Calculated properties

amorphous oxide of Ga and Zn in the atomic ratio 1:2, O atom (bonded to 1 Ga and 2 Zn; 3.05 Å from the defect) at an O vacancy holding one H (charge -1; as H on metal; the missing O was bonded to 1 Ga and 2 Zn; nearest metals Zn at 1.4 Å, Ga at 1.6 Å, Zn at 2.3 Å, Zn at 3.2 Å and Zn at 3.3 Å)
functional: DFT (r2SCAN)
remark: not checked against measurements; a learned potential made the glass; metals trap two of the electrons, and in HSE06 such forms are almost never as stable as charge +1; without the cell's charged background, about 0.2 eV higher per unit of positive charge; with the core hole its sign may differ
ΔE_B(O 1s, initial state) with respect to the pristine-film O average: 0.03 eV
initial-state O 1s core-level binding energy shift relative to the same atom in the defect-free structure: -0.07 eV

amorphous multicomponent oxide with In, Ga and Zn cations in a mole ratio of 5:1:3, O atom (bonded to 3 In; 3.56 Å from the defect) at an O vacancy holding one H (charge -1; as H on metal; the missing O was bonded to 2 In and 2 Zn; nearest metals In at 1.7 Å, In at 2.0 Å, Zn at 2.3 Å, Zn at 2.9 Å and Ga at 3.6 Å)
functional: DFT (r2SCAN)
remark: not checked against measurements; a learned potential made the glass; it may ionize in a larger cell; metals trap two of the electrons, and in HSE06 such forms are almost never as stable as charge +1; without the cell's charged background, about 0.2 eV higher per unit of positive charge; with the core hole its sign may differ
ΔE_B(O 1s, initial state) with respect to the pristine-film O average: -0.75 eV
initial-state O 1s core-level binding energy shift relative to the same atom in the defect-free structure: -0.22 eV

Ga2O3 in the amorphous phase, O atom (neighbours Ga at 1.80 Å (which has 4 O), Ga at 1.84 Å (4 O), Ga at 2.10 Å (5 O); 2.5 Å from the defect) at an O vacancy (charge 0; the missing O was bonded to 4 Ga; nearest metals Ga at 1.2 Å, Ga at 1.7 Å, Ga at 2.2 Å, Ga at 2.5 Å and Ga at 3.5 Å)
functional: DFT (r2SCAN)
remark: not checked against measurements; a learned potential made the glass; with the core hole its sign may differ
ΔE_B(O 1s, initial state) with respect to the pristine-film O average: -0.05 eV
initial-state O 1s core-level binding energy shift relative to the same atom in the defect-free structure: 0.48 eV

amorphous In-Ga-Zn oxide (In:Ga:Zn = 2:1:1), O atom (bonded to 4 In; 3.39 Å from the defect) at interstitial H (charge -1; as H on metal; nearest metals In at 1.8 Å, In at 2.1 Å, In at 2.8 Å, Ga at 3.1 Å and In at 3.2 Å)
functional: DFT (r2SCAN)
remark: not checked against measurements; a learned potential made the glass; usually not the lowest form at this charge; without the cell's charged background, about 0.2 eV higher per unit of positive charge; with the core hole its sign may differ
ΔE_B(O 1s, initial state) with respect to the pristine-film O average: 0.30 eV
initial-state O 1s core-level binding energy shift relative to the same atom in the defect-free structure: 0.09 eV